Computed values

Ga2Al2P3Sb (C2) by GFN1-xTB (tight binding) → bulk modulus B 70 GPa
Y2CS (P63/mmc, No. 194) by PET-MAD-S 1.6 (machine-learned potential) → bulk modulus B 100 GPa
Sr2Ag2Se3 (C2/m, No. 12) by SevenNet-0 (machine-learned potential) → bulk modulus B 41 GPa
Cr5S4 (I4/m, No. 87) by PET-OMat-S (machine-learned potential) (remark: not the ground state) → bulk modulus B 64 GPa
Mg3HgS2Se2 (R3m, No. 160) by SevenNet-0 (machine-learned potential) → bulk modulus B 48 GPa
LiNbIrGa (F-43m, No. 216) by PET-MAD-S 1.6+D3(BJ) (machine-learned potential) → bulk modulus B 182 GPa
Ba4FeCoO6 (C2/m, No. 12) by CHGNet 0.3.0 (machine-learned potential) → bulk modulus B 59 GPa
half-Heusler ZrRhBi by optB88-vdW → bulk modulus B 125 GPa